Calculated properties

With B2GP-PLYP-D3(BJ)//ωB97X-D3(BJ), we obtain for the gas-phase ion-pair formation e⁻ + HfCl(NMe2) → HfCl⁻ + NMe2⁺ (rearranged) + e⁻ (remark: not checked against measurements; the spin-orbit correction may lower a closed shell slightly too much) a thermodynamic threshold (T = 0 K) of 9.62 eV. With harmonic transition-state theory on RPBE//rev-vdW-DF2, we obtain for the reaction Mo(cyclo[C(CH2)CHCHCHCHCH])(PhMe)* → Mo(PhMe)* + cyclo[C(CH2)CHCHCHCHCH]* on Mo(110) precovered with 9.1 O per nm² (lateral cell area: 1.75 nm²) (remark: the saddle has no imaginary mode on a rigid slab; the saddle is mainly another motion than the bond's breaking) a log10 k_fwd (s⁻¹) at 200 °C of 10.5, a log10 k_fwd (s⁻¹) at 300 °C of 10.9, a log10 k_fwd (s⁻¹) at 400 °C of 11.1 and a log10 of the reverse reaction rate per site in s⁻¹ at unit coverages and 300 °C of 2.6. Calculations on solid Hf(C5H5)2(CH6B)Cl (CH6B has SMILES [BH3-]C) (molecular crystal, space group P21/c, 8 formula units per primitive cell, hypothetical packing copied from the Zr analogue) with r²SCAN-D4//rev-vdW-DF2 (remark: the same calculation in rev-vdW-DF2 missed its lab check on differences between like compounds) yield an energy of sublimation in the static-lattice approximation of 100.3 kJ mol⁻¹, a heat of sublimation at 298 K (approximated as static energy − 2RT) of 95.4 kJ mol⁻¹ and a dispersion component (D4) of the static energy of sublimation of 55.0 kJ mol⁻¹. With DD-PBE0 on HSE06 geometries, we obtain for C on Al's site next to a vacancy of Al in alpha-Al2O3 (space group R-3c) (charge 0, spin 1, about C1 symmetry, nucleus: O with 3 Al at 1.87 to 1.94 Å, 9.36 Å from the atom with the most spin) (remark: the ground state is unsure) an isotropic hyperfine parameter a for ¹⁷O of -28.9 MHz, an anisotropic ¹⁷O hyperfine coupling constant b (A∥ = a + 2b) of -63.7 MHz, a ¹⁷O quadrupolar coupling constant CQ of -13.9 MHz and a Voronoi atomic spin population ρ of 0.824 electrons. Calculations on an ordered monolayer of the carboxylic acid C11H5F17O2 (R-COOH → RCOO* + ½ H2, R = 1H,1H,2H,2H-perfluorodecyl) on clean Pt(111) (grafting density 2.5 molecules/nm², 1 per simulation cell) with rev-vdW-DF2 (remark: not checked against measurements) yield a monolayer formation energy per molecule from the uncoated substrate and the vapor (negative values favorable) of -0.85 eV, a reaction energy per unit area relative to the uncoated surface and gas-phase molecules (negative = favorable) of -2.1 eV/nm² and a work function of the surface without the monolayer of 5.99 eV. With r2SCAN, we obtain for the polar Pca2₁ phase of ZrO2 with 6.25 cat.% Ge and 6.25 cat.% Sn (no applied stress, one quasirandom Zr28Ge2Sn2O64 supercell, lowest-energy route found for polarity inversion of 32 f.u., path unconstrained) (remark: not checked against measurements; the path passes a structure below both polar states) a ferroelectric switching barrier of 0.9 meV per formula unit. With r²SCAN+rVV10, we obtain for the reaction Si-N-H* + AlMe3 → Si-N-AlMe2* + CH4 (next cycle's ligand exchange; following N-H* + SiCl4 → N-SiCl3* + HCl and then N-SiCl3* + NH3 → N-SiCl2(NH2)* + HCl and then N-SiCl2(NH2)* + NH3 → N-SiCl(NH2)2* + HCl and then N-SiCl(NH2)2* + NH3 → N-Si(NH2)3* + HCl; the grafted Si is bonded to one NH of the surface) on NH2/NH-terminated β-Si3N4(0001) (6.0 and 6.0 nm⁻², respectively) (lateral cell size 1.50 nm²) a final-state Al–N bond length (new bond) of 1.83 Å. Calculations on a tetragonal P4mm PbTiO3(001) ferroelectric capacitor with Cu(001) electrodes under short-circuit boundary conditions (TiO2-terminated, 17 cation planes thick, fcc Cu electrodes lattice-matched to the film, sharp monodomain model, cation planes numbered from the interface P points away from) with r²SCAN+rVV10 (remark: not checked against measurements; the electrode is strained by up to 8.7%) yield a cation–anion polar displacement along the film normal in cation plane 1 of 0.29 Å, a cation–anion polar displacement along the film normal in cation plane 2 of 0.28 Å, a cation–anion polar displacement along the film normal in cation plane 3 of 0.26 Å, a cation–anion polar displacement along the film normal in cation plane 4 of 0.31 Å, a cation–anion polar displacement along the film normal in cation plane 5 of 0.25 Å and a cation–anion polar displacement along the film normal in cation plane 6 of 0.31 Å. With r2SCAN, we obtain for an O atom (bonded to 1 In, 1 Ga and 1 Zn; 3.64 Å from the defect) at an O vacancy holding one H (charge +1; as H on metal; the missing O was bonded to 3 In and 1 Zn; nearest metals In at 2.0 Å, Zn at 2.0 Å, In at 2.3 Å, In at 2.4 Å and Ga at 3.2 Å) in amorphous oxide with a metal composition of In:Ga:Zn = 2:1:1 (remark: not checked against measurements; a learned potential made the glass; without the cell's charged background, about 0.2 eV higher per unit of positive charge; with the core hole its sign may differ) an O 1s binding energy shift in the initial-state approximation, relative to the O mean in the pristine film of -0.28 eV and a change in the atom's initial-state O 1s binding energy on introducing the defect of 0.07 eV. Calculations on P-for-Ti substitutional defect at the coincidence heterointerface between C54 TiSi2(001) and bcc Ta(110) (1.18 nm² of interface per impurity atom, 6:15 surface cell coincidence, in-plane misorientation 10.7°, Ta slab strained by 1.6% and 0.2%, a axis shortest and c axis longest) with r2SCAN (remark: not checked against measurements; an idealized interface, with no sites tried inside the Ta; the solute relaxes over 1 Å off that site) yield an E_seg at the most stable segregation site, relative to a substitutional site in bulk TiSi2 (negative if bound) of -3.53 eV. With G0W0@ωB97X-D3(BJ)//ωB97X-D3(BJ), we obtain for gaseous TeCl(OEt) (name: chloro(ethoxo)tellurium) (remark: not checked against measurements) an IE of occupied level 2, numbered from the top with degenerate levels merged of 10.9 eV, an IE of occupied level 3, numbered from the top with degenerate levels merged of 11.4 eV, an IE of occupied level 4, numbered from the top with degenerate levels merged of 12.2 eV, an IE of occupied level 5, numbered from the top with degenerate levels merged of 12.9 eV, an IE of occupied level 6, numbered from the top with degenerate levels merged of 13.8 eV and an IE of occupied level 7, numbered from the top with degenerate levels merged of 14.6 eV. Calculations on a nearest-neighbor V_Si–Ga_Si pair in zinc-blende Si0.5Ge0.5 (ordered alloy phase, net charge 0, electron spin 1/2, defect symmetry close to C1) with HSE06 yield a total gallium spin population of 0.00 electrons, a total germanium spin population of 0.69 electrons and a total silicon spin population of 0.31 electrons.